Calculated properties

Formula	Space group	System	Functional	Result
Mo2Ga2C	P63/mmc	-1.6% uniaxial strain along [0001]	r2SCAN meta-GGA	mean density of states in a window of roughly ±0.2 eV centred on E_F 0.402 states/eV per atom; energy relative to the unstrained structure 3.431 meV/atom; σ_uniaxial (tensile > 0) -5.058 GPa
Ba2Y2Ge2O	I4/mmm	-	rMS-RPBEl	computed E_g 0.0 eV
SC16 gallium(III) arsenide	-	+2.4% (001) biaxial strain, out-of-plane dimension fixed	r2SCAN meta-GGA	energy relative to the unstrained structure 11.93 meV/atom; mean in-plane stress σ_∥ (positive = tensile) 3.600 GPa
Ca₂ZrTiO₆	P4/mmm	-	MACE-MPA-0+D3(BJ) (machine-learned potential)	E_f -3.3 eV/atom